When RuIrBe2 (space group Fm-3m) is calculated with r²SCAN, the average interband ε2 from 800 to 2500 nm is 18.5, the mean absorption cross section per unit volume of a small sphere in water at wavelengths from 700 to 1350 nm is 0.6 μm² per μm³ and the mean absorption cross section per unit volume of a small sphere in water at wavelengths from 400 to 700 nm is 31.0 μm² per μm³.
We ran r²SCAN on YNi2Si2 (space group I4/mmm) and found that its average interband ε2 from 800 to 2500 nm is 26.9, its mean absorption cross section per unit volume of a small sphere in water at wavelengths from 700 to 1350 nm is 7.2 μm² per μm³ and its mean absorption cross section per unit volume of a small sphere in water at wavelengths from 400 to 700 nm is 21.8 μm² per μm³.
We ran r²SCAN on SrNi2Ge (space group Cmcm) and found that its average interband ε2 from 800 to 2500 nm is 18.3, its mean absorption cross section per unit volume of a small sphere in water at wavelengths from 700 to 1350 nm is 5.1 μm² per μm³ and its mean absorption cross section per unit volume of a small sphere in water at wavelengths from 400 to 700 nm is 24.4 μm² per μm³.
We ran r²SCAN on ZrPdP (space group Pnma) and found that its average interband ε2 from 800 to 2500 nm is 23.8, its mean absorption cross section per unit volume of a small sphere in water at wavelengths from 700 to 1350 nm is 5.1 μm² per μm³ and its mean absorption cross section per unit volume of a small sphere in water at wavelengths from 400 to 700 nm is 11.8 μm² per μm³.
We ran r²SCAN on Li2RhIn (space group F-43m) and found that its average interband ε2 from 800 to 2500 nm is 28.8, its mean absorption cross section per unit volume of a small sphere in water at wavelengths from 700 to 1350 nm is 4.7 μm² per μm³ and its mean absorption cross section per unit volume of a small sphere in water at wavelengths from 400 to 700 nm is 27.7 μm² per μm³.
We ran r²SCAN on Sr2Pd2Al (space group Fdd2) and found that its average interband ε2 from 800 to 2500 nm is 39.8, its mean absorption cross section per unit volume of a small sphere in water at wavelengths from 700 to 1350 nm is 5.5 μm² per μm³ and its mean absorption cross section per unit volume of a small sphere in water at wavelengths from 400 to 700 nm is 32.7 μm² per μm³.